r2SCAN+SOC predicts that hole carriers in Ca₅Nb₄O₁₅ [P-3m1] has a highest power factor over relaxation time (300 K) of 14 ×10¹⁰ W/(m K² s), a highest power factor over relaxation time (600 K) of 27 ×10¹⁰ W/(m K² s) and a highest power factor over relaxation time (900 K) of 32 ×10¹⁰ W/(m K² s).
r2SCAN+SOC predicts that conduction electrons in CuGa₂AsTe₂ [I-4m2] (remark: The undoped crystal's own electrons and holes change the coefficient by 10 μV/K or more up to 10¹⁸ per cm³ at 600 K and up to 10¹⁹ at 900 K, and the second set's often at heavier doping and lower temperature too. Those values hang on the gap, and on giving electrons and holes the same relaxation time. r2SCAN usually makes a gap too narrow. HSE06 gives these bands a gap of 0.77 eV) has a highest power factor over relaxation time (with a coefficient of at least 100 microvolt per K, 300 K) of 11 ×10¹⁰ W/(m K² s).
HSE06+SOC predicts that hole carriers in Cs₂HgO₂ [I4/mmm] has a highest power factor over relaxation time (300 K) of 25 ×10¹⁰ W/(m K² s), a highest power factor over relaxation time (600 K) of 51 ×10¹⁰ W/(m K² s) and a highest power factor over relaxation time (900 K) of 62 ×10¹⁰ W/(m K² s).
r2SCAN+SOC gives hole carriers in In₂(CN₂)₃ [R-3c] a highest power factor over relaxation time (300 K) of 18 ×10¹⁰ W/(m K² s), a highest power factor over relaxation time (600 K) of 29 ×10¹⁰ W/(m K² s) and a highest power factor over relaxation time (900 K) of 33 ×10¹⁰ W/(m K² s).